First-principles data

Compound & Symmetry & Method & Remark & Formation energy referenced to the C222 phases of Rb₂Ag₂TiSe₄ and Rb₂Na₂TiSe₄ [meV atom⁻¹] \\
\hline
Rb₂NaAgTiSe₄ & C222, #21 & hybrid DFT (HSE06) & doubtful: it includes the strain energy of another functional's geometry & -7.665 \\